- gaseous GaEt2Cl, name: chlorodiethylgallium: binary-encounter-Bethe (BEB) theory on G0W0 levels//ωB97X-D3(BJ) (remark: not checked against measurements) 70 eV total electron ionisation (EI) cross-section 18.7 Å², 100 eV total electron ionisation (EI) cross-section 18.1 Å², 200 eV total electron ionisation (EI) cross-section 14.4 Å², 500 eV total electron ionisation (EI) cross-section 8.60 Å², 1000 eV total electron ionisation (EI) cross-section 5.30 Å²
- gaseous PMe2(NHMe), name: dimethyl(methylamino)phosphine: binary-encounter-Bethe (BEB) theory on G0W0 levels//ωB97X-D3(BJ) (remark: not checked against measurements) 70 eV total electron ionisation (EI) cross-section 16.2 Å², 100 eV total electron ionisation (EI) cross-section 15.5 Å², 200 eV total electron ionisation (EI) cross-section 12.0 Å², 500 eV total electron ionisation (EI) cross-section 6.92 Å², 1000 eV total electron ionisation (EI) cross-section 4.16 Å²
- gaseous HfCp2Cl2, name: dichlorobis(cyclopentadienyl)hafnium: binary-encounter-Bethe (BEB) theory on G0W0 levels//ωB97X-D3(BJ) (remark: not checked against measurements) 70 eV total electron ionisation (EI) cross-section 35.3 Å², 100 eV total electron ionisation (EI) cross-section 33.9 Å², 200 eV total electron ionisation (EI) cross-section 26.4 Å², 500 eV total electron ionisation (EI) cross-section 15.3 Å², 1000 eV total electron ionisation (EI) cross-section 9.22 Å²
- gaseous LaI3, name: lanthanum triiodide: binary-encounter-Bethe (BEB) theory on G0W0 levels//ωB97X-D3(BJ) (remark: not checked against measurements) 70 eV total electron ionisation (EI) cross-section 22.0 Å², 100 eV total electron ionisation (EI) cross-section 20.0 Å², 200 eV total electron ionisation (EI) cross-section 14.4 Å², 500 eV total electron ionisation (EI) cross-section 7.85 Å², 1000 eV total electron ionisation (EI) cross-section 4.62 Å²
- gaseous MgI(OH), name: hydroxoiodomagnesium: binary-encounter-Bethe (BEB) theory on G0W0 levels//ωB97X-D3(BJ) (remark: not checked against measurements) 70 eV total electron ionisation (EI) cross-section 10.3 Å², 100 eV total electron ionisation (EI) cross-section 9.52 Å², 200 eV total electron ionisation (EI) cross-section 7.11 Å², 500 eV total electron ionisation (EI) cross-section 4.00 Å², 1000 eV total electron ionisation (EI) cross-section 2.39 Å²
- gaseous Pd(O2CH), name: (formato)palladium: binary-encounter-Bethe (BEB) theory on G0W0 levels//ωB97X-D3(BJ) (remark: not checked against measurements) 70 eV total electron ionisation (EI) cross-section 11.9 Å², 100 eV total electron ionisation (EI) cross-section 12.0 Å², 200 eV total electron ionisation (EI) cross-section 10.1 Å², 500 eV total electron ionisation (EI) cross-section 6.32 Å², 1000 eV total electron ionisation (EI) cross-section 3.92 Å²
- gaseous VMe3, name: trimethylvanadium: binary-encounter-Bethe (BEB) theory on G0W0 levels//ωB97X-D3(BJ) (remark: not checked against measurements) 70 eV total electron ionisation (EI) cross-section 14.9 Å², 100 eV total electron ionisation (EI) cross-section 14.4 Å², 200 eV total electron ionisation (EI) cross-section 11.4 Å², 500 eV total electron ionisation (EI) cross-section 6.74 Å², 1000 eV total electron ionisation (EI) cross-section 4.09 Å²
- gaseous AsCl2(hmds), name: (bis(trimethylsilyl)amino)dichloroarsine: binary-encounter-Bethe (BEB) theory on Hartree-Fock orbitals with an ωB97M-V threshold (remark: not checked against measurements) 70 eV total electron ionisation (EI) cross-section 34.0 Å², 100 eV total electron ionisation (EI) cross-section 32.8 Å², 200 eV total electron ionisation (EI) cross-section 25.5 Å², 500 eV total electron ionisation (EI) cross-section 14.7 Å², 1000 eV total electron ionisation (EI) cross-section 8.86 Å²
- gaseous In(CH2Ph)Cl2, name: (benzyl)dichloroindium: binary-encounter-Bethe (BEB) theory on G0W0 levels//ωB97X-D3(BJ) (remark: not checked against measurements) 70 eV total electron ionisation (EI) cross-section 27.4 Å², 100 eV total electron ionisation (EI) cross-section 26.5 Å², 200 eV total electron ionisation (EI) cross-section 21.0 Å², 500 eV total electron ionisation (EI) cross-section 12.3 Å², 1000 eV total electron ionisation (EI) cross-section 7.51 Å²
- gaseous Ti(OiPr)4, name: tetraisopropoxotitanium (TTIP): binary-encounter-Bethe (BEB) theory on G0W0 levels//ωB97X-D3(BJ) (remark: not checked against measurements) 70 eV total electron ionisation (EI) cross-section 46.3 Å², 100 eV total electron ionisation (EI) cross-section 45.6 Å², 200 eV total electron ionisation (EI) cross-section 36.8 Å², 500 eV total electron ionisation (EI) cross-section 21.8 Å², 1000 eV total electron ionisation (EI) cross-section 13.3 Å²
- gaseous WH2, name: tungsten dihydride: binary-encounter-Bethe (BEB) theory on G0W0 levels//ωB97X-D3(BJ) (remark: not checked against measurements) 70 eV total electron ionisation (EI) cross-section 7.94 Å², 100 eV total electron ionisation (EI) cross-section 7.39 Å², 200 eV total electron ionisation (EI) cross-section 5.58 Å², 500 eV total electron ionisation (EI) cross-section 3.17 Å², 1000 eV total electron ionisation (EI) cross-section 1.90 Å²
- gaseous Pt(OH), name: hydroxoplatinum: binary-encounter-Bethe (BEB) theory on G0W0 levels//ωB97X-D3(BJ) (remark: not checked against measurements) 70 eV total electron ionisation (EI) cross-section 9.81 Å², 100 eV total electron ionisation (EI) cross-section 9.61 Å², 200 eV total electron ionisation (EI) cross-section 7.84 Å², 500 eV total electron ionisation (EI) cross-section 4.74 Å², 1000 eV total electron ionisation (EI) cross-section 2.91 Å²